DFT results

CaSn2Te3 (calcium tin telluride), (001) film, about 13 Å thick ({110} on the underlying cubic axes), with S for the outermost Te; HISS; electron affinity 4.23 eV
NaO2Cl in C2/c, (001) face, 11.4 Å film; r²SCAN+rVV10; electron affinity 2.35 eV